{"compound": "LiAg3Cl4", "space_group": "C2/m", "method": "GFN1-xTB (tight binding)", "remark": "doubtful: it relaxed to a cell whose proportions differ from the given one's by over 8%", "electron effective mass [electron masses]": 1.07}
{"compound": "tetragonal YLaCdO4", "space_group": "I4mm", "method": "PBE", "electron effective mass [electron masses]": 0.68}